* Al2AsSbO8 in Cmmm, No. 65: r2SCAN+rVV10 formation energy -2.4 eV per atom
* ScPdAs in Pnma: DFT (PBEsol) formation energy -1.2 eV per atom
* In4BP3Sb2 in Cm, No. 8: HSE06 hybrid DFT formation energy -0.1 eV per atom
* TaAlCu4 in F-43m, No. 216: PET-OMat-S (machine-learned potential) formation energy 0.1 eV per atom
* GaSb2O4Br in P4/mmm: DFT (PBEsol) formation energy -1.4 eV per atom
* HgGaSe2 in R-3m, No. 166: r2SCAN meta-GGA formation energy -0.3 eV per atom
* ScTi in P-3m1, No. 164, superlattice with a 2 + 2 repeat: r2SCAN meta-GGA (remark: doubtful) formation energy 0.1 eV per atom
* Ge3Sn in R-3m, No. 166: r2SCAN meta-GGA formation energy 0.0 eV per atom